Q: What does r2SCAN with semicore states give for an In atom (bonded to 5 O at 2.08 to 2.27 Å) in In-Ga-Zn oxide (amorphous, 4:1:1 metal atomic ratio) (quenched, defect-free, sample ID 2) (remark: such values missed their lab check, which had only other elements; a learned potential made the glass)?
A: The ¹¹⁵In quadrupolar coupling constant C_Q is -104 MHz.

Q: What does rev-vdW-DF2 give for an antiparallel bilayer of ZrSe2 on GaSe midway between AbbA BaC and AbbA CbA stacking (stacking notation starts at the bottom, capitals mark anions, common in-plane lattice imposed on the layers) (remark: not checked against measurements; sensitive to the choice of valence shells)?
A: The energy with respect to the AbbA BaC stacking configuration is 3.95 meV per unit cell and the van der Waals gap (distance between facing atomic planes) is 3.217 Å.

Task: estimate the r2SCAN meta-GGA result for the (100) surface plane of cubic ruthenium monoaluminide (RuAl) (Pm-3m) (17.9 Å slab cleaved between layers 1.49 Å apart to expose Ru and Al on opposite faces, positions optimized in the 1×1 cell, aluminum lying 1.46 Å below the highest atom of the ruthenium face) (remark: r2SCAN probably overstates the clean faces' magnetism).
Answer: vertical shift from the bulk lattice site (positive towards the vacuum) -0.06 Å, lateral displacement relative to the bulk-terminated position 0.00 Å, partial charge from Bader analysis 2.03 e, d_min(Al-Ru) 2.549 Å and site-resolved magnetic moment 0.03 Bohr magnetons

Q: What does scalar-relativistic r2SCAN give for an isolated pair of neutral H and Ge atoms (lowest electronic state found, relative to the separate atoms) (remark: not checked against measurements)?
A: The V(r = 0.25 Å) is 421.3 eV, the V(r = 0.3 Å) is 272.8 eV, the V(r = 0.35 Å) is 185.3 eV, the V(r = 0.4 Å) is 131.2 eV, the V(r = 0.45 Å) is 96.25 eV and the V(r = 0.5 Å) is 72.44 eV.

Q: What does r2SCAN meta-GGA give for a vacant O site (Va_O) in sinoite (disilicon dinitride oxide) (charge state +2) (remark: such values missed their lab check; the frozen core may make Si's shifts 10 to 20% too large)?
A: The initial-state Si 2p core-level shift (CLS) in binding energy vs. pristine bulk, mean over 2 atoms 2.2 Å from the defect centre is 1.89 eV, the initial-state Si 2p core-level shift (CLS) in binding energy vs. pristine bulk, mean over 2 atoms 3.4 Å from the defect centre is 1.35 eV and the initial-state Si 2p core-level shift (CLS) in binding energy vs. pristine bulk, mean over 2 atoms 3.7 Å from the defect centre is 1.34 eV.

Task: estimate the PBEsol ΔSCF on r2SCAN+rVV10 geometries result for a surface Ir atom (bonded to 9 Ir, and to F of the adsorbate; 1.2 Å below the adsorbate-free surface's top heavy atom; one of 2 alike) beside intact adsorbed MoF6 on Ir(111), with a quarter layer of O in fcc hollows (2×2) (coverage 0.98 per nm²) (remark: its lab check passed, but had no case like this; partly dissociated, with a bond stretched by over 18%; a bond of the surface opens).
Answer: iridium 4f7/2 electron binding energy below the Fermi level after calibration against a single experimental peak 60.67 eV and iridium 4f7/2 core-electron binding energy shift (ΔCEBE) from the same level in the substrate -0.14 eV

Q: What does rev-vdW-DF2 give for an ordered monolayer of the thiol C2H6S (R-SH → RS* + ½ H2, R = ethyl) on clean Ag(111) single-crystal surface (remark: not checked against measurements; without the metal adatoms that real thiolates bind; a small difference, which magnifies errors)?
A: The grafting energy per additional molecule between grafting densities of 3.97 and 4.63 nm⁻² (negative = favourable) is -0.9 eV and the grafting energy per additional molecule between grafting densities of 4.63 and 5.56 nm⁻² (negative = favourable) is -0.3 eV.

Q: What does rev-vdW-DF2//r2SCAN+rVV10 give for SiH4/fluorinated rutile-SnO2(110) (F_t 4.7 nm⁻², F_br 4.7 nm⁻²) (coverage 0.78 per nm², reacted: split into SiH2F2 (with F2 from the surface, unbound) and H2 (unbound), 2 Si-H bonds opened and 1 H-H bond formed) (remark: not checked against measurements; electrons probably enter the slab's conduction band, so it's sensitive to the cell and method; depends on the slab's thickness; other products may be lower)?
A: The E_ads for reactive adsorption from the gas phase (negative if exothermic) is -2.57 eV.

Q: What does harmonic transition-state theory on r2SCAN+rVV10//rev-vdW-DF2 give for the reaction Ru(EtCp)(dmpd)* → Ru(dmpd)* + (EtCp)* on Ru(0001) precovered with 10.1 H per nm² (1.59 nm² cell, dmpd: 2,4-dimethylpentadienyl) (remark: the same calculation in rev-vdW-DF2 missed its lab check on clean surfaces' barriers; the layer rearranges into a higher form than its reference, and a lower one may exist; the search may have missed a lower arrangement of the layer; any barrier to entering the layer is left out; DFT didn't follow the whole path; the saddle is mainly another motion than the bond's breaking; may be too fast, as any rise to the separated fragments isn't counted)?
A: The log10 γ (reaction probability per gas-phase collision with the surface, no blocking by the layer, 300 °C) is -3.7.

Q: What does r2SCAN meta-GGA give for a Ga atom (bonded to 4 O; 3.19 Å from the defect) at an O vacancy (charge +2; the missing O was bonded to 1 In and 2 Ga; nearest metals Ga at 2.3 Å, In at 2.3 Å, Ga at 2.8 Å, Ga at 3.2 Å and Ga at 3.2 Å) in In-Ga-Zn oxide (amorphous, 1:3:2 metal atomic ratio) (remark: such values missed their lab check; a learned potential made the glass)?
A: The C_Q(⁷¹Ga) is 17.3 MHz and the ηQ is 0.18.

Task: estimate the r2SCAN meta-GGA result for an O atom (neighbours Ga at 1.84 Å (which has 4 O), Zn at 1.94 Å (5 O), Zn at 2.31 Å (5 O), In at 2.34 Å (6 O)) in In-Ga-Zn oxide (amorphous, 1:3:6 metal atomic ratio) (quenched, defect-free, sample ID 1) (remark: not checked against measurements; a learned potential made the glass).
Answer: initial-state O 1s core-level binding energy shift relative to the O average in the defect-free film 0.01 eV

Task: estimate the rev-vdW-DF2 result for ZrCl4 adsorbed on clean cubic TaN(100) (distorted) (undissociated, 0.65 molecules/nm²) (remark: the thin slab distorts; the surface is metastable, as it has a lower form).
Answer: shortest bond from adsorbate Zr to surface N 2.16 Å

Q: What does HSE06 hybrid DFT give for substitutional Rh on the Si site (Rh_Si) in β-trisilicon tetranitride (M_tot = 1 μ_B at q = 0, M_tot = 2 μ_B at q = -1) (remark: such energies were too low in their lab check)?
A: The vertical transition energy for radiative electron capture, initial charge state 0 is 2.90 eV, the vertical excitation energy from the defect level to the CBM, initial charge state -1 is 4.34 eV, the vertical transition energy for radiative hole capture, initial charge state -1 is 1.43 eV and the vertical optical transition energy for hole ionization at q = 0 is 2.86 eV.

Task: estimate the BEEF-vdW on rescaled rev-vdW-DF2 geometries result for Sb in place of one Al atom 4.7 Å below the Al(111) surface (remark: the same calculation in rev-vdW-DF2 missed its lab check on pure metals).
Answer: E_form(Sb_Al) with respect to SbH3(g) − 3/2 H2(g) and solid Al -0.14 eV

Task: estimate the DFT (PBEsol) result for antipolar Pbca-ZrO2 with 12.5% of the host cations replaced by aluminum and 12.5% by tantalum (zero stress, one Zr24Al4Ta4O64 special quasirandom structure (SQS)) (remark: not checked against measurements).
Answer: shortest edge length of the pseudo-cubic unit cell 4.954 Å, intermediate edge length of the pseudocubic cell 5.024 Å and longest cell edge in the pseudocubic setting 5.185 Å

Q: What does PBEsol on r2SCAN+rVV10 geometries give for an unsupported (001) nanosheet comprising 6 cationic layers of orthorhombic Pca21-Hf0.5Zr0.5O2 (polar axis along c, alternating Hf/Zr layers, 1 OH⁻ added to the positive face and 1 H⁺ to the negative face per 1×2 cell (53 Å²)) (remark: not checked against measurements; sensitive to the arrangement of H)?
A: The vacuum level difference between the polar faces (positive minus negative) is 0.99 eV.